Calculated properties

(NH3)2·H2O [P21/c] / r²SCAN+rVV10 / average volume per atom: 7.5 Å³/atom
C8H5KO4 [Pca21] / r²SCAN+rVV10 / number of 2p electrons per oxygen atom in filled states: 4.7 / oxygen 2p band centre (filled states only, valence band top at zero): -3.17 eV
CoY2As [Amm2] / r²SCAN / average Bader volume per Y atom: 16.7 Å³ / average Bader volume per Co atom: 25.0 Å³ / average Bader volume per As atom: 28.2 Å³
CuMg6MnO8 [P4/mmm] / r²SCAN+U / magnetisation μ0M: 0.42 T / electron spin polarisation at εF: -43 %
GaMgCsF6 [Imma] / r²SCAN / average net Bader charge per Cs atom: 0.95 e / average net Bader charge per Mg atom: 1.80 e / average net Bader charge per Ga atom: 2.22 e / average net Bader charge per F atom: -0.83 e
Os2La10I15 [P-1] / r²SCAN+rVV10 / number of 5p electrons per iodine atom in filled states: 5.3 / iodine 5p band centre (filled states only, valence band top at zero): -4.21 eV
RhNaK2F6 [Fm-3m] / r²SCAN / energy offset between the first and second valence bands: 0.00 eV
NaFeO2 [Pna21] / r²SCAN+U shifted to the HSE06 gap / photon energy at which the direct absorption coefficient reaches 1 μm⁻¹: 4.69 eV / calculated onset–gap separation (E_onset − E_gap): 0.03 eV / photon energy at which the direct absorption coefficient reaches 10 μm⁻¹: 4.79 eV / absorption coefficient at 589 nm from direct transitions: 0.00 per μm / theoretical maximum power conversion efficiency of a 0.5 μm thick solar cell from direct absorption: 0.0 %
antimony [Pmma] / r²SCAN+rVV10 / compression modulus: 32 GPa [measured: Sb (trigonal, R-3m): bulk modulus = 40.4 GPa (single crystal, 295 K, Reuss value from single-crystal elastic constants)]
CrGaTe3 [P21/m] / r²SCAN+rVV10 / in-plane electron mass: 1.2 m₀ / electron effective mass for density of states calculations: 1.9 m₀ / effective density of states in the conduction band at room temperature: 6.6e+19 cm⁻³ / splitting between the lowest CB and the next like-spin CB: 0.54 eV / hole effective mass: 0.46 m₀ / effective mass of holes within the layers: 0.32 m₀
MnYO4 [I41/amd] / r²SCAN+U shifted to the HSE06 gap / refractive index perpendicular to the c axis at 589 nm: 2.09 / n (E ∥ c, λ = 589 nm): 2.32
TlRbCs2Cl4 [P2/m] / r²SCAN+rVV10 / number of 5p electrons per cesium atom in filled states: 6.0 / cesium 5p band centre (filled states only, valence band top at zero): -6.73 eV / number of 4p electrons per rubidium atom in filled states: 6.0 / rubidium 4p band centre (filled states only, valence band top at zero): -9.01 eV / number of 6s electrons per thallium atom in filled states: 1.9 / thallium 6s band centre (filled states only, valence band top at zero): -2.96 eV